1. In2Pu (P6/mmm): rMS-RPBEl (remark: not the ground state) formation energy -0.34 eV/atom
2. Ir2Ti4Si3Ge (Immm): r²SCAN+SOC (remark: doubtful: it includes the strain energy of another functional's geometry) formation energy -0.89 eV/atom
3. CuTiSc (Cmmm): HSE (remark: doubtful) formation energy -0.01 eV/atom
4. Ag8SF6 (R-3): r²SCAN formation energy -0.98 eV/atom
5. Cu2NdGeP (I4mm): r²SCAN formation energy -0.61 eV/atom
6. Ni9Co2Mn (P4/mmm): PET-OMat-S (machine-learned potential) formation energy -0.03 eV/atom
7. CuCo (C2): WC formation energy 0.15 eV/atom
8. tungsten sulfoselenide (Imm2): r²SCAN+D3(BJ) formation energy -0.80 eV/atom
9. Ga4Pt6CaSr (P6/mmm): HSE formation energy -1.02 eV/atom
10. rubidium oxide (R-3m): HSE formation energy -0.83 eV/atom [experiment: Rb2O (Fm-3m): formation enthalpy -78.9 kcal/mol (marked doubtful in source)]
11. Ni6Sc2B (Fm-3m): PET-OMat-S (machine-learned potential) formation energy -0.52 eV/atom
12. Au2N4TeSe (P-1), P-1 order with 100% unlike pairs: rev-vdW-DF2 formation energy 0.02 eV/atom
13. MgBePbSiAs4 (C2): GGA-PBEsol formation energy -0.11 eV/atom
14. Ag6Au2Ti (C2/m): optPBE-vdW (remark: doubtful: it includes the strain energy of another functional's geometry) formation energy -0.03 eV/atom
15. Hf2SnSrO6 (R3): r²SCAN formation energy -3.20 eV/atom
16. C4N5Te3 (P-1): PET-OMat-S (machine-learned potential) (remark: doubtful: it includes the strain energy of another functional's geometry) formation energy 0.54 eV/atom
17. Ni2Pt5Si2Ge2 (P3m1): PET-OMat-S (machine-learned potential) formation energy -0.41 eV/atom
18. Ga4InLi2 (C2/m): optB88-vdW (remark: doubtful: it includes the strain energy of another functional's geometry) formation energy -0.12 eV/atom
19. Zn2BeMgO4 (I-42m): MACE-MPA-0 (machine-learned potential) formation energy -2.16 eV/atom
20. CoIrRu (Pmm2): GGA-PBEsol formation energy 0.06 eV/atom
21. Au2BaSiS3Se (C2), 40% unlike-species pairs, C2 ordering: r²SCAN formation energy -0.97 eV/atom
22. Ir2PdSi2 (P4/mbm): rMS-RPBEl (remark: doubtful: it includes the strain energy of another functional's geometry) formation energy -0.55 eV/atom
23. Sn3Ag4Ba2As (P-4m2): PET-OMAD-S (machine-learned potential) formation energy -0.40 eV/atom
24. Ti3Ir (Immm): r²SCAN+D3(BJ)-ATM formation energy -0.62 eV/atom